Simulation summary

[HSE06] oxygen vacancy in amorphous InGaZnO4 (cooling rate 270 K/ps) (remark: a learned potential made the glass; not checked against measurements; the RPA puts such levels lower in energy; some of its traps are shallow in r2SCAN, and may ionise in a larger cell): standard deviation among sites of the thermodynamic charge transition level (+2/0) = 0.37 eV, spread (1σ) of the +2/0 defect transition level over sites, once any downhill hop has occurred in each charge state = 0.36 eV, σ of the (+2/0) transition level over sites, same site for both charge states = 0.32 eV